DFT results

Calculations on an O atom (bonded to Ru, and to Hf of the surface) of intact adsorbed RuO4 on hydroxylated m-HfO2(001) at a bridging OH coverage of 7.6 nm⁻² (coverage 0.95 per nm²) with r2SCAN on r2SCAN+rVV10 geometries (remark: less sure, as electrons probably drifted into a level that the hole pulls down) yield a Q_Bader of O (final state, incl. core-hole charge) of -0.52 e and a screening electrons gained by the adsorbate with the core hole (Bader count, which overstates charge transfer) of 0.51.
With r2SCAN, we obtain for a pair made of calcium on the gallium site and an interstitial lithium atom in β-gallium sesquioxide (C2/m, #12) (charge 0, on the Ga site with 6 O at 1.94 to 2.07 Å) an average Bader charge of 2 O atoms 3.0 Å from the defect center of -1.34 e, an atoms-in-molecules (AIM) charge of one gallium atom 3.1 Å from the defect's center of 1.88 e, an atoms-in-molecules (AIM) charge of one oxygen atom 3.3 Å from the defect's center of -1.32 e, an atoms-in-molecules (AIM) charge of one oxygen atom 3.5 Å from the defect's center of -1.32 e, an atoms-in-molecules (AIM) charge of one gallium atom 3.8 Å from the defect's center of 1.88 e and an atoms-in-molecules (AIM) charge of one oxygen atom 4.2 Å from the defect's center of -1.32 e.
With r2SCAN, we obtain for a pair made of carbon on the oxygen site and lanthanum on the zirconium site in m-zirconium(IV) oxide (charge -1, on the O site with 4 Zr at 2.15 to 2.27 Å) an atoms-in-molecules (AIM) charge of one oxygen atom 3.1 Å from the defect's center of -1.30 e, an atoms-in-molecules (AIM) charge of one oxygen atom 3.2 Å from the defect's center of -1.29 e, an average Bader charge of 2 O atoms 3.3 Å from the defect center of -1.33 e, an atoms-in-molecules (AIM) charge of one oxygen atom 3.5 Å from the defect's center of -1.34 e and an atoms-in-molecules (AIM) charge of one oxygen atom 3.6 Å from the defect's center of -1.29 e.
With r2SCAN on r2SCAN+rVV10 geometries, we obtain for an O atom (in ClCrO2; bonded to Cr; accepting an H bond from O; one of 2 alike) of the adsorbed product of the step O-H* + CrO2Cl2 → O-CrO2Cl* + HCl on (101) face of alpha-cristobalite SiO2 carrying 4.9 hydroxyls per square nanometre as single silanols (coverage 0.61 per nm²) (remark: the product may have lower forms; less sure, as electrons probably drifted into a level that the hole pulls down) a Q_Bader of O (final state, incl. core-hole charge) of -0.48 e and a screening electrons gained by the adsorbate with the core hole (Bader count, which overstates charge transfer) of 0.36.
With r2SCAN on r2SCAN+rVV10 geometries, we obtain for a surface O atom (bonded to Ga and In, and to Zr of the adsorbate; 0.4 Å below the adsorbate-free surface's top heavy atom) beside the adsorbed product of the step O-Zr(C5H5)(NMe2)2* + H2O → O-Zr(C5H5)(NMe2)(OH)* + HNMe2 (earlier: ZrCp(NMe2)3 binds at O-H and loses NMe2 as HNMe2) on a-InGaZnO4 (6.9 OH/nm²) (coverage 0.86 per nm²) (remark: one small patch, and a learned potential made the glass; the surface is metastable, as it has a lower form; the product may have lower forms) an initial-state Bader charge of O (no core hole) of -1.28 e and a Q_Bader of O (final state, incl. core-hole charge) of -0.79 e.
With r2SCAN on r2SCAN+rVV10 geometries, we obtain for a surface O atom (bonded to H and 2 Mg, and to Si of the adsorbate; donating an H bond to Cl; 0.3 Å above the adsorbate-free surface's top heavy atom; one of 2 alike) beside reacted SiH2Cl2 (split into SiH2 (on O) and 2 × Cl (with no bond to the surface)) on hydroxylated MgO(111) (13.1 bridging OH/nm²) (coverage 1.09 per nm²) (remark: other products may be lower) an initial-state Bader charge of O (no core hole) of -1.56 e and a Q_Bader of O (final state, incl. core-hole charge) of -0.92 e.
Calculations on a surface O atom (bonded to 2 H and Al; donating 2 H bonds to O; level with the adsorbate-free surface's top heavy atom) beside reacted WF6 (turned into F6OW (with O from the slab, on Al)) on AlN(10-10), with one OH on each top Al and one H on each top N (coverage 1.08 per nm²) with r2SCAN on r2SCAN+rVV10 geometries (remark: the surface is metastable, as it has a lower form; other products may be lower) yield an initial-state Bader charge of O (no core hole) of -1.46 e and a Q_Bader of O (final state, incl. core-hole charge) of -0.89 e.
With r2SCAN on r2SCAN+rVV10 geometries, we obtain for an O atom (bonded to Mo) of intact adsorbed MoOCl4 on clean (100) surface of germanium with p(2×2) ordering of buckled dimers (coverage 0.78 per nm²) (remark: at best metastable, as a reacted form is lower) an initial-state Bader charge of O (no core hole) of -0.69 e.
Calculations on a surface O atom (bonded to H and 3 Zn; 0.1 Å above the adsorbate-free surface's top heavy atom) beside intact adsorbed iPrOH on hydroxylated wurtzite ZnO(0001), with 5.6 bridging OH per nm² (coverage 0.92 per nm²) with r2SCAN on r2SCAN+rVV10 geometries (remark: the slab has an unscreened polarization field; at best metastable, as a reacted form is lower; a bond of the surface opens) yield an initial-state Bader charge of O (no core hole) of -1.30 e and a Q_Bader of O (final state, incl. core-hole charge) of -0.86 e.
With r2SCAN on r2SCAN+rVV10 geometries, we obtain for an O atom (in ClHOTi; bonded to H and Ti; accepting an H bond from O, donating an H bond to O) of the adsorbed product of the step (O)2TiCl2* + H2O → (O)2TiCl(OH)* + HCl (earlier: TiCl4 binds at O-H and loses Cl as HCl, then the grafted group loses Cl as HCl to another O-H) on hydroxylated anatase TiO2(001), with 4.7 terminal OH per nm² (coverage 0.78 per nm²) (remark: the real surface's full reconstruction is left out; the product may have lower forms) an initial-state Bader charge of O (no core hole) of -1.21 e, a Q_Bader of O (final state, incl. core-hole charge) of -0.75 e and a screening electrons gained by the adsorbate with the core hole (Bader count, which overstates charge transfer) of 0.30.
Calculations on a pair made of aluminum on the hafnium site and tungsten on the hafnium site in ordered Hf0.5Zr0.5O2 (Pc, #7) (polar orthorhombic phase, Hf and Zr in alternate (001) planes, charge +1, atom: O with 1 Al at 2.05 Å, 2 Zr at 2.17 to 2.43 Å and 1 W at 2.19 Å, 2.1 Å from the defect) with r2SCAN yield a ground-state partial charge on oxygen from Bader analysis of -1.36 e and a change in O Bader charge relative to the perfect crystal of -0.02 e.
With r2SCAN on r2SCAN+rVV10 geometries, we obtain for an O atom (in HO2; bonded to H and O, and to La of the surface; donating an H bond to O) of the adsorbed product of the step OH* + H2O2 → OOH* + H2O on hydroxylated hexagonal La2O3(0001) with a surface OH concentration of 10.0 × 10¹⁴ cm⁻² (coverage 0.83 per nm²) (remark: one of several forms of this termination; the surface is metastable, as it has a lower form; the product may have lower forms; a little less sure, as it converged slowly) a Q_Bader of O (final state, incl. core-hole charge) of -0.46 e and a screening electrons gained by the adsorbate with the core hole (Bader count, which overstates charge transfer) of 0.35.
Calculations on an added O atom (bonded to 3 Hf at 2.07 to 2.11 Å; 3.8 Å into the monoclinic HfO2(010) from the electrode's outer plane) at interstitial O (3.8 Å into the monoclinic HfO2(010) from the electrode's outer plane) in a stack of monoclinic HfO2(010) film with Mo(110) top and bottom electrodes and 5.6 × 10¹⁴ cm⁻² of extra oxygen with r2SCAN (remark: one small model of the interface; includes a wider rearrangement of the stack; atoms move off their sites) yield a ground-state atoms-in-molecules (AIM) charge on O of -1.34 e and a number of electrons gained by the core-ionized atom in bands within ~1 eV of E_F of 0.00.
Calculations on a pair made of germanium on the aluminum site and zirconium on the aluminum site in α-aluminum(III) oxide (R-3c, #167) (charge 0) with r2SCAN yield an average Bader charge of 3 O atoms 1.9 Å from the defect center of -1.54 e, an average Bader charge of 3 O atoms 2.6 Å from the defect center of -1.55 e, an average Bader charge of 2 Al atoms 2.9 Å from the defect center of 2.52 e, an average Bader charge of 3 O atoms 3.0 Å from the defect center of -1.60 e and an average Bader charge of 3 Al atoms 3.1 Å from the defect center of 2.52 e.
Calculations on an O atom (bonded to 2 W at 2.05 to 2.18 Å and 2 Hf at 2.14 to 2.21 Å; 3.9 Å from the defect's centre; 1.6 Å into the orthorhombic Hf0.5Zr0.5O2 from the electrode's outer plane that the polarization points towards) at F on O's site (2.1 Å into the orthorhombic Hf0.5Zr0.5O2 from the electrode's outer plane that the polarization points towards) in a stack of W(001)/Hf0.5Zr0.5O2/W(001) heterostructure with Hf0.5Zr0.5O2 in the orthorhombic phase with r2SCAN (remark: one small model of the interface) yield a ground-state atoms-in-molecules (AIM) charge on O of -1.32 e and a number of electrons gained by the core-ionized atom in bands within ~1 eV of E_F of -0.02.
With r2SCAN, we obtain for B on Be's site next to B on Be's site in wurtzite BeO (P63mc) (charge 0, atom: O with 1 B at 1.40 Å and 2 Be at 1.57 to 1.58 Å, 1.4 Å from the defect) a ground-state partial charge on oxygen from Bader analysis of -1.66 e and a change in O Bader charge relative to the perfect crystal of 0.06 e.